Tl5Lu3Y2O10 (C2/m) by HSE06+D3 → calculated Eg 2.2 eV